Computed values

* CaScBO4 (P21/m): r2SCAN distance to the next valence band 0.62 eV
* Fr₄PuO₅ (francium plutonium oxide) (I4, no. 79): r²SCAN+U sizes of spin moments (with spin-orbit coupling, Pu) 1.74 μB